When Ba<sub>2</sub>Si<sub>2</sub>Se (C2/c, #15) is calculated with r²SCAN, the ΔE<sub>f</sub> is -1.1 eV/atom.